* otherwise clean Si(001)-2×1, strained by −1.5% in its plane, reaction H* + H* → H2(g) (recombinative desorption) at neighbouring atoms of two dimers in one row (Si-H and Si-H), 2.29 nm² cell: r2SCAN+rVV10 H-H distance at the transition state (a bond that the reaction forms) 0.90 Å, Si-H distance at the transition state (a bond that the reaction breaks, shorter of two) 1.91 Å, Si-H distance at the transition state (a bond that the reaction breaks, longer of two) 2.00 Å, lower bound on the transition state's imaginary frequency 340 cm-1
* amorphous SiO2 with 4.1 OH per nm², reaction O-H* + SiH3Me → O-SiH2Me* + H2 (SiH3Me = methylsilane), 1.45 nm² cell: r2SCAN+rVV10 (remark: one patch of a glass that a learned potential made; the slab has a lower form) H-H distance at the transition state (a bond that the reaction forms) 1.03 Å, Si-O distance at the transition state (a bond that the reaction forms) 1.84 Å, H-O distance at the transition state (a bond that the reaction forms) 1.43 Å, O-H distance at the transition state (a bond that the reaction breaks, shorter of two) 1.06 Å, O-H distance at the transition state (a bond that the reaction breaks, longer of two) 1.18 Å, Si-H distance at the transition state (a bond that the reaction breaks) 1.72 Å
* H-covered Si(001)-2×1, with its top layer of Ge, reaction H* + H* → H2(g) (recombinative desorption) with one atom from each of two neighbouring top atoms that aren't dimerised (GeH-H and GeH-H), A = 2.36 nm² per surface cell: r2SCAN+rVV10 H-H distance at the transition state (a bond that the reaction forms) 0.78 Å, Ge-H distance at the transition state (a bond that the reaction breaks, shorter of two) 2.15 Å, Ge-H distance at the transition state (a bond that the reaction breaks, longer of two) 2.64 Å, lower bound on the transition state's imaginary frequency 477 cm-1
* 4H-SiC (11-20) surface with the remaining sites H-covered, reaction H(g) + NH2* → NH* + H2(g) (abstraction by a radical) at a surface Si atom, neighbouring C site occupied by H, cell area 1.07 nm²: r2SCAN+rVV10 H-H distance at the transition state (a bond that the reaction forms) 0.87 Å, N-H distance at the transition state (a bond that the reaction breaks) 1.36 Å, lower bound on the transition state's imaginary frequency 1023 cm-1